Task: estimate the G₀W₀@r²SCAN + r²SCAN relaxation energies result for C-site Y in 4H-SiC (P63mc) (Wyckoff 2a site, 4-fold coordinated by Si, mean neighbour distance 1.89 Å) (remark: an unsure finite-size correction; less sure for a partly filled d or f shell; the host's gap may be too narrow; not converged with the cell's size; not checked against measurements).
Answer: (+4/+3) transition level above the valence band 0.61 eV and (+3/+2) triple donor level above the valence band 1.34 eV

Q: What does DD-RSH-CAM give for Cd-site Na in wurtzite CdS (remark: this method missed its lab check)?
A: The (+1/-1) transition level above the valence band is 0.66 eV and the (+1/-1) transition level below the conduction band is 2.15 eV.

Task: estimate the DD-RSH-CAM result for W on Hf's site in monoclinic HfO2 (P21/c) (remark: spin-orbit coupling matters here, and is left out; less sure for a partly filled d or f shell; a charge may not be stable).
Answer: (0/-1) acceptor level above the valence band 6.02 eV, (0/-1) acceptor level below the conduction band 0.76 eV, (-1/-2) double acceptor level above the valence band 6.18 eV and (-1/-2) double acceptor level below the conduction band 0.61 eV

Task: estimate the DD-r²SCAN result for a Zn antisite on the Ga site complexed with In-site W in monoclinic InGaZnO4 (P2/m) (cation-ordered structure, lowest-energy configuration for each charge state) (remark: its two charges lie on unlike sites or axes; not checked against measurements).
Answer: (+1/0) donor level above the valence band 3.33 eV, pressure dependence of the (+1/0) level above EV, d(ET − EV)/dP -18 meV/GPa and pressure derivative of the (+1/0) level depth below the conduction-band minimum 41 meV/GPa

Q: What does HSE06 give for an interstitial H atom complexed with a vacant B site in cubic BN (F-43m) (most stable configuration of each charge state) (remark: not checked against measurements)?
A: The (0/-1) acceptor level above the valence band is 1.88 eV, the pressure dependence of the (0/-1) level above EV, d(ET − EV)/dP is 1 meV/GPa and the pressure derivative of the (0/-1) level depth below the conduction-band minimum is 3 meV/GPa.

Task: estimate the HSE06 result for an interstitial Ta atom in monoclinic ZrO2 (remark: a lower state may be missing; spin-orbit coupling matters here, and is left out; less sure for a partly filled d or f shell; the host's gap may be too narrow; this method missed its lab check).
Answer: (+2/+1) double donor level above the valence band 4.08 eV and (+2/+1) double donor level below the conduction band 1.18 eV

Q: What does r²SCAN give for an extra Ru atom in amorphous SiBCN with 8% H (mean over cells' lowest sites) (remark: not checked against measurements; the glass is a bond-switching model; the guest binds to a flaw of the glass in some cells)?
A: The (0/-1) acceptor level above the valence band is 1.98 eV.

Task: estimate the rev-vdW-DF2 result for S-substitutional C in freestanding ML 2H-WS2 (remark: such values missed their lab check).
Answer: (0/-1) acceptor level above the valence band 1.25 eV, (0/-1) acceptor level below the conduction band 0.62 eV and defect level ε(0/-1) with respect to the vacuum level -4.68 eV

Task: estimate the r²SCAN result for C on Si's site next to interstitial H in diamond cubic Si (Fd-3m) (in its lowest form at each charge) (remark: one charge would lose its carrier to a band).
Answer: (0/-1) acceptor level above the valence band 0.81 eV, pressure dependence of the (0/-1) level above EV, d(ET − EV)/dP -13 meV/GPa and pressure derivative of the (0/-1) level depth below the conduction-band minimum -4 meV/GPa

Task: estimate the r²SCAN with HSE06 band edges result for Si on N's site in wurtzite AlN (P63mc) (remark: an unsure finite-size correction; may be too deep; the host's gap may be too narrow; this method missed its lab check).
Answer: (+5/+3) transition level above the valence band 1.43 eV, (+5/+3) transition level below the conduction band 4.17 eV, (+3/+2) triple donor level above the valence band 1.46 eV and (+3/+2) triple donor level below the conduction band 4.14 eV

Q: What does dielectric-dependent range-separated hybrid r²SCAN give for an adatom of Ti on free-standing monolayer GaS (remark: such values missed their lab check)?
A: The (+2/+1) double donor level above the valence band is 1.10 eV, the (+2/+1) double donor level below the conduction band is 3.20 eV, the defect level ε(+2/+1) with respect to the vacuum level is -6.24 eV, the (+1/0) donor level above the valence band is 2.27 eV, the (+1/0) donor level below the conduction band is 2.02 eV and the defect level ε(+1/0) with respect to the vacuum level is -5.06 eV.

Q: What does DD-r²SCAN give for Ru on a lattice site in diamond-cubic Ge (spin-polarized, total moment 0 μB at charge state 0 and 1 μB at charge state -1) (remark: one charge would lose its carrier to a band)?
A: The (0/-1) acceptor level above the valence band is 0.72 eV and the (0/-1) acceptor level below the conduction band is -0.02 eV.

Task: estimate the DD-r²SCAN result for a native O interstitial in α-Al2O3 (R-3c) (spin-polarized, total moment 2 μB at charge state +2 and 1 μB at charge state +1) (remark: the same atoms are lower as another defect; the spin is unsure).
Answer: (+2/+1) double donor level above the valence band 1.07 eV and (+2/+1) double donor level below the conduction band 9.08 eV

Q: What does HSE06 give for Ga-site Cr in zinc-blende GaAs (spin-polarized, total moment 3 μB at charge state 0 and 4 μB at charge state -1)?
A: The (0/-1) acceptor level above the valence band is 0.62 eV and the (0/-1) acceptor level below the conduction band is 0.73 eV.
In experiments on GaAs (F-43m), the defect level above the valence band is 780 meV (for Cr, acceptor, hole trap HB1, Cr-related) and the defect level below the conduction band is 0.8 eV (for Cr, deep acceptor, Hall effect and luminescence).

Task: estimate the r²SCAN with HSE06 band edges result for Al-site Mo in monoclinic GaAl7N8 (Cm) (ordered alloy, Wyckoff position 4b, coordinated by 4 N at an average distance of 1.89 Å) (remark: less sure for a partly filled d or f shell; a charge may not be stable; the host's gap may be too narrow).
Answer: (-1/-2) double acceptor level above the valence band 5.13 eV and (-1/-2) double acceptor level below the conduction band 0.10 eV

Task: estimate the rev-vdW-DF2 result for Se-substitutional As in freestanding ML 2H-WSe2 (remark: depends on the cell's size; a carrier spreads over the cell; such values missed their lab check).
Answer: (0/-1) acceptor level above the valence band 0.44 eV, (0/-1) acceptor level below the conduction band 1.16 eV and defect level ε(0/-1) with respect to the vacuum level -4.87 eV

Task: estimate the r²SCAN result for the N-for-O substitution in amorphous Ga-Zn oxide with 1 Ga to every 1 Zn (O site, first coordination shell in the undefected structure: 2 Ga (1.84, 1.89 Å) + 1 Zn (1.91 Å)) (remark: a learned potential made the glass; not checked against measurements, and a related check on crystals missed; one site in one model).
Answer: (+1/-1) transition level above the valence band 0.82 eV

Q: What does r²SCAN give for a vacant F site complexed with a vacant Ca site in α-CaF2 (most stable configuration of each charge state) (remark: not checked against measurements)?
A: The (0/-1) acceptor level above the valence band is 0.52 eV, the pressure dependence of the (0/-1) level above EV, d(ET − EV)/dP is 32 meV/GPa and the pressure derivative of the (0/-1) level depth below the conduction-band minimum is 35 meV/GPa.

Task: estimate the r²SCAN+rVV10 with HSE06 band edges + a hydrogenic model with r²SCAN's band mass result for an interstitial Cu atom in 2H-MoSe2 (remark: a lower state may be missing; less sure for a partly filled d or f shell).
Answer: (+1/0) donor level above the valence band 1.34 eV and (+1/0) donor level below the conduction band 0.05 eV

Task: estimate the HSE06 result for Au on Hf's site in HfZrO4 (Cmmm) (remark: spin-orbit coupling matters here, and is left out; less sure for a partly filled d or f shell; the host's gap may be too narrow).
Answer: (+1/-1) transition level above the valence band 1.72 eV, (+1/-1) transition level below the conduction band 3.60 eV, (-1/-2) double acceptor level above the valence band 2.77 eV, (-1/-2) double acceptor level below the conduction band 2.55 eV, (-2/-3) triple acceptor level above the valence band 3.44 eV and (-2/-3) triple acceptor level below the conduction band 1.88 eV

Q: What does DD-RSH-CAM give for B-site Ta in monoclinic Al7BN8 (Cm) (ordered alloy) (remark: spin-orbit coupling matters here, and is left out; less sure for a partly filled d or f shell; a charge may not be stable; the carriers may be the host's own)?
A: The (0/-1) acceptor level above the valence band is 5.33 eV, the (0/-1) acceptor level below the conduction band is 0.59 eV, the (-1/-2) double acceptor level above the valence band is 5.54 eV, the (-1/-2) double acceptor level below the conduction band is 0.37 eV, the (-2/-4) transition level above the valence band is 5.88 eV and the (-2/-4) transition level below the conduction band is 0.04 eV.

Q: What does DD-RSH-CAM give for Ti-site La in rutile TiO2 (P42/mnm) (remark: less sure for a partly filled d or f shell; this method missed its lab check)?
A: The (+1/-1) transition level above the valence band is 1.30 eV and the (+1/-1) transition level below the conduction band is 2.78 eV.

Task: estimate the DD-RSH-CAM result for Sc on Mg's site in MgO (Fm-3m) (remark: less sure for a partly filled d or f shell; the host's gap may be too wide; this method missed its lab check).
Answer: (+1/0) donor level above the valence band 7.72 eV and (+1/0) donor level below the conduction band 0.81 eV

Task: estimate the r²SCAN+rVV10 on r²SCAN geometries result for Al_i in amorphous AlN (averaged over the lowest-energy site in each cell) (remark: not checked against measurements; a learned potential made the glass; an electronic state is unsure; a charge between them is left out, as it didn't stay on the guest).
Answer: (+3/+1) transition level above the valence band 1.31 eV